First-principles data

When monolayer ZrSe2 supported by a polar CuBiP2Se6 monolayer (commensurate √3×√3/1×1 stack, 30° relative rotation, matching strain applied to the polar layer, its dipole moment directed away from ZrSe2, which faces its copper-free side) is calculated with optB86b-vdW (remark: not checked against measurements), the VBO (ZrSe2 − polar layer) is 0.306 eV, the top of the ZrSe2 valence band referred to the vacuum level under the polar layer is -5.266 eV, the conduction band discontinuity, Ec(ZrSe2) − Ec(polar layer) is -0.511 eV and the E_CBM(ZrSe2) − E_vac(below the polar layer) is -4.831 eV.

We ran HSE06 on r²SCAN+rVV10 geometries on 1L-HfSe2 on polar 1L-In2Te3 (α-In2Se3 type) (√3×√3 polar layer rotated 30° and strained to the 2×2 HfSe2 lattice, octahedrally coordinated side toward the overlayer, polarization away from it) (remark: not checked against measurements) and found that its VBO (HfSe2 − polar layer) is -0.086 eV, its top of the HfSe2 valence band referred to the vacuum level under the polar layer is -5.054 eV, its conduction band discontinuity, Ec(HfSe2) − Ec(polar layer) is -0.154 eV and its E_CBM(HfSe2) − E_vac(below the polar layer) is -3.784 eV.